{"compound": "In4IrSr", "space_group": "Pmma", "system": "(0 0 1)-oriented surface, top layer Sr, then 2 In", "method": "DFT-r2SCAN", "surface formation energy [J m⁻²]": 0.8}
{"compound": "MnPO4·H2O", "space_group": "C2/c", "system": "(010) surface, ending in 2 O over 2 H and P", "method": "r2SCAN+U", "surface formation energy [J m⁻²]": 0.9}
{"compound": "Ba4Bi3O10", "space_group": "I4/mmm", "system": "(1 0 5)-oriented surface, top layer half a layer of Ba2O, then O", "method": "DFT-r2SCAN", "surface formation energy [J m⁻²]": 0.7}
{"compound": "GeO8Y4", "space_group": "Pnma", "system": "(0 1 0)-oriented surface, top layer half a layer of O, then half a layer of Y, half a layer of Y, half a layer of O and O", "method": "DFT-r2SCAN", "surface formation energy [J m⁻²]": 1.3}
{"compound": "Ba3OSb2", "space_group": "Pbam", "system": "(1 1 0)-oriented surface, top layer Ba, then O", "method": "r2SCAN+rVV10", "surface formation energy [J m⁻²]": 0.7}
{"compound": "AgF5Si", "space_group": "C2/c", "system": "(1 1 -1)-oriented surface, top layer Ag, then F", "method": "DFT-r2SCAN", "surface formation energy [J m⁻²]": 0.2}
{"compound": "La3Pd4Ge4", "space_group": "Immm", "system": "(010) surface, ending in La3Pd4Ge4 over La3Pd4Ge4", "method": "DFT-r2SCAN", "surface formation energy [J m⁻²]": 1.3}
{"compound": "L-FMg2N", "system": "(1 0 0)-oriented surface, top layer FMg2N, then FMg2N", "method": "DFT-r2SCAN", "surface formation energy [J m⁻²]": 1.1}
{"compound": "ordered TiGe0.125Si0.875", "space_group": "P-1", "system": "(1 -1 1)-oriented surface, top layer 4 Si, then 4 Ti", "method": "DFT-r2SCAN", "surface formation energy [J m⁻²]": 1.6}
{"compound": "Ag2SnTe3", "space_group": "Imm2", "system": "(010) surface, ending in AgTe over SnTe", "method": "r2SCAN+rVV10", "surface formation energy [J m⁻²]": 0.3}
{"compound": "orthorhombic cobalt monophosphide", "system": "(0 0 1)-oriented surface, top layer P, then Co", "method": "DFT-r2SCAN", "surface formation energy [J m⁻²]": 1.3}
{"compound": "sudburyite (palladium monoantimonide)", "space_group": "P63/mmc", "system": "(10-10)-oriented surface, top layer Sb, then 2 Pd", "method": "DFT-r2SCAN", "surface formation energy [J m⁻²]": 0.7}
{"compound": "BaGe2Mn2", "space_group": "I4/mmm", "system": "(0 0 1)-oriented surface, top layer half a layer of Ba, then Ge", "method": "DFT-r2SCAN", "surface formation energy [J m⁻²]": 0.8}
{"compound": "ErCu2Si2", "space_group": "I4/mmm", "system": "(001) surface, ending in half a plane of Er over Si", "method": "DFT-r2SCAN", "surface formation energy [J m⁻²]": 2.0}
{"compound": "LuMoO4", "space_group": "C2/c", "system": "(11-1) surface, ending in half a plane of O over Mo", "method": "r2SCAN+U", "surface formation energy [J m⁻²]": 1.2}
{"compound": "BaPd", "space_group": "Cmcm", "system": "(0 1 0)-oriented surface, top layer Ba, then Pd", "method": "DFT-r2SCAN", "surface formation energy [J m⁻²]": 0.3}
{"compound": "Sr3Si4P6", "space_group": "P21/m", "system": "(10-1) surface, ending in SrSi over 2 P", "method": "DFT-r2SCAN", "surface formation energy [J m⁻²]": 0.7}
{"compound": "Ir2Y5", "space_group": "C2/c", "system": "(0 0 1)-oriented surface, top layer YIr, then Y", "method": "DFT-r2SCAN", "surface formation energy [J m⁻²]": 1.3}
{"compound": "AuErNi4", "space_group": "F-43m", "system": "(1 0 0)-oriented surface, top layer half a layer of Au, then 2 Ni", "method": "DFT-r2SCAN", "surface formation energy [J m⁻²]": 2.0}
{"compound": "As4CaMg5", "space_group": "P-3m1", "system": "(10-10)-oriented surface, top layer half a layer of Mg2As2, then half a layer of Mg2As2 and CaMg", "method": "DFT-r2SCAN", "surface formation energy [J m⁻²]": 0.8}
{"compound": "RhY3", "space_group": "Pnma", "system": "(0 1 0)-oriented surface, top layer Y, then YRh", "method": "DFT-r2SCAN", "surface formation energy [J m⁻²]": 1.0}
{"compound": "groatite (CaH2Mn2NaO12P3)", "system": "(0 1 0)-oriented surface, top layer half a layer of H4O4, then Na", "method": "r2SCAN+U", "surface formation energy [J m⁻²]": 0.6}
{"compound": "FePt2Zn", "space_group": "P4/mmm", "system": "(1 0 0)-oriented surface, top layer half a layer of Pt, then FeZn", "method": "DFT-r2SCAN", "surface formation energy [J m⁻²]": 2.0}
{"compound": "Ba3Ca2N6Si2", "space_group": "C2/c", "system": "(1 1 -1)-oriented surface, top layer half a layer of Ca, then N", "method": "DFT-r2SCAN", "surface formation energy [J m⁻²]": 0.8}